Simulation summary

Crystal; Case; Functional; Remark; ⁶⁷Zn quadrupole coupling C_Q (eQV_zz/h) [MHz]; Electric field gradient asymmetry parameter
amorphous phase of InGaZnO4 (270 K/ps quench); Zn atom (bonded to 4 O at 1.91 to 2.04 Å), pristine structure from quench run 8; r2SCAN; "such values missed their lab check; a learned potential made the glass"; -25.7; 0.52